First-principles data

rev-vdW-DF2 gives Al1 Nb1 O6 Pb2 in Amm2, No. 38 (Amm2 ordering, 67% unlike pairs) (remark: doubtful) a me* of 1.41 mₑ.